Computed values

| compound | case | theory | height of its centre of mass above the sheet's mid-plane [Å] | lateral distance of its centre of mass from the defect's centre [Å] | angle between the line from the molecule's Cl to its H and the normal that points away from the sheet [degrees] | Bader charge of the molecule [e] | shortest distance from the molecule's H to the sheet's H [Å] | shortest distance from the molecule's H to the sheet's B [Å] |
|---|---|---|---|---|---|---|---|---|
| one HCl molecule on free-standing monolayer h-BN with a ten-atom hole (two fused rings) whose 8 rim atoms each carry one H | the relaxed defect's two sides differ, and one is called the upper, in its physisorption well on the way out below | r²SCAN+rVV10 | -1.85 | 0.19 | 141 | -0.02 | 1.83 | 2.55 |